rhombohedral CdLaPS (space group R-3m) (+3.6% shear strain between [0001] and [1-100]) was studied in optB88-vdW, where its CBM effective mass equals 0.17 m_0.
Within r²SCAN, orthorhombic InBiCa2S5 (space group Cmc21) (at 6 GPa) is found to have a CBM effective mass of 0.31 m_0.
Mg2ScVO6 (space group R3) was studied in r²SCAN, where its CBM effective mass equals 3.67 m_0.
tetragonal CO2 (space group P42/mnm) was studied in LDA, where its CBM effective mass equals 0.83 m_0.
Within r2SCAN+rVV10, triclinic CH8N4O4S (space group P-1) (at 1 GPa) is found to have a CBM effective mass of 4.68 m_0.
tetragonal Ta2CaO6 (space group P4/mmm) was studied in r²SCAN (remark: doubtful), where its CBM effective mass equals 0.43 m_0.
tetragonal SnLaO2Br (space group I4mm) was studied in TASK, where its CBM effective mass equals 0.53 m_0.
Ga7AlP4As4 (space group R3m) was studied in PBEsol, where its CBM effective mass equals 0.09 m_0.
Within TASK, tetragonal GaInB2N4 (space group I-42m) is found to have a CBM effective mass of 0.29 m_0.
Within SCAN, tetragonal HgPbS2 (space group I-42d) is found to have a CBM effective mass of 0.84 m_0.
Within TM, monoclinic SnGeSTe (space group Pm) (+3% uniaxial strain along [010]) is found to have a CBM effective mass of 0.24 m_0.
monoclinic Al2Ag2SeS3 (space group C2) was studied in PBEsol, where its CBM effective mass equals 0.19 m_0.